| formula | symmetry | system | method | result |
|---|---|---|---|---|
| rhombohedral Sb₆MoO₁₂ | R-3 | - | DFT-PBEsol | static dielectric constant κ 29.0 |
| RbCo3O6 | C2/m | - | DFT (LDA) | mean density of states in a window of roughly ±0.2 eV centred on EF 0.719 states/eV per atom; spin polarisation in the vicinity of the Fermi level -80.33 %; largest atomic spin magnetic moment 0.544 μB |
| tetragonal Lu₃O₄At | P4/mmm | - | SCAN | formation energy from the elements -3.37 eV per atom |
| monoclinic C₆N₄ | P2₁/c | - | HSE06+D3(BJ) | theoretical VBM–CBM gap 3.22 eV |
| tetragonal LiLaRu₂O₆ | P4/mmm | - | SevenNet-l3i5 (machine-learned potential) | B0 168 GPa |
| tetragonal Pb₂ZnSe₂Te | I-4m2 | - | AM05 | min. optical phonon freq. at Γ (imag. as negative) -27.94 1/cm |
| tetragonal Tl₂MgBr₂Cl₂ | I4/mmm | - | hybrid DFT (HSE06) | atomic volume 30.1 A^3/atom |
| η-AuSn₄ | Ccce | -1% (001) biaxial strain | PET-MAD-S 1.6 (machine-learned potential) | E(ε) − E(0) 1.337 meV/atom; average in-plane normal stress (+ tensile, − compressive) -0.846 GPa |
| rhombohedral Pt₂S₃ | R-3m | - | GFN1-xTB (tight binding) | theoretical VBM–CBM gap 0.00 eV |
| orthorhombic Ta₆V₂Pd | Immm | uniaxially strained by +1% along [010] | DFT-PBEsol | atomic volume 16.4 A^3/atom |
| monoclinic InAl₇As₇P | Cm | under 2 GPa | PET-MAD-S 1.6 (machine-learned potential) | atomic volume 22.6 A^3/atom |
| tetragonal Fe₂ZnSi | P4/mmm | uniaxially strained by +4.5% along [001] | TM | net spin moment 0.35 μ_B/atom |
| chalcopyrite AgAlS2 | I-42d | - | MS-PBEl | relative energy E_rel (reference: Ama2 structure) -107.6 meV/atom |
| monoclinic Ca₄SbBr₅ | C2/m | uniaxially strained by +1.5% along [010] | hybrid DFT (HSE06) | cell length a 18.68 Å; lattice parameter b 4.444 Å; lattice parameter c 8.592 Å; mass density 3.281 g/cm3; mean nearest-neighbour (NN) spacing 2.974 Å; shortest Br–X distance (X in the first shell) 2.923 Å |
| tetragonal Sr₂ZnWO₆ | I4/m | - | DFT (r2SCAN) | median energy of optical transitions 8.149 eV |
| monoclinic TiAu₆Sn | C2/m | - | PET-OMAD-S (machine-learned potential) | formation energy from the elements -0.20 eV per atom |